Task: estimate the PBE+D3(BJ) result for zinc thiogallate (space group I4̄2m).
Answer: energy relative to the I-4 structure 5.62 meV/atom

Q: What does MACE-MPA-0+D3(BJ) (machine-learned potential) give for LiH₂N (space group P4₂/ncm)?
A: The energy relative to the I-4 structure is 22.12 meV/atom.

Task: estimate the r2SCAN+D3(BJ) result for Cu₂ZnPbS₄ (space group I4̄2m) (remark: doubtful: it includes the strain energy of another functional's geometry).
Answer: energy relative to the I-4 structure 0.94 meV/atom